Simulation summary

formula; symmetry; theory; net magnetic moment μ [μ_B/atom]
Rb2CuBeCl6; P21/m; r²SCAN+rVV10; 0.00